When AlSe (R3m) is calculated with AFQMC on cohesion (with the RPA's size correction), the cohesive energy by AFQMC is 3.99 eV per atom and the share of the cohesive energy that comes from correlation is 36 %.
We ran r2SCAN on monoclinic Ba5IrAu2 (C2/c) and found that its magnetic moment is 0.00 μB per atom.